Computed values

According to SOGGA, ZrRhAl5 (P4/mmm, No. 123) has an atomic volume of 16.6 A^3/atom.